AMSET without the carriers' screening of phonons (r2SCAN's bands fitted to HSE06's, with spin-orbit coupling) gives AuNa2P (space group Cmcm) (temperature: 600, bands: hse06, carriers: electrons, doping: 19) a S (AMSET, ne = 10¹⁹ cm⁻³, T = 600 K) of -277 uV/K, a peak n-type thermoelectric power factor S²σ at 600 K from AMSET of 13.4 μW/(cm K²), a (S²σ)_max along the best-performing axis (n-type, T = 600 K, AMSET) of 31.5 μW/(cm K²), an AMSET n-type PF_best/PF_worst at 600 K and the optimal doping for the best axis of 8.6 and a peak dimensionless figure of merit for electron carriers at 600 K with an assumed phonon thermal conductivity κph of 0.53.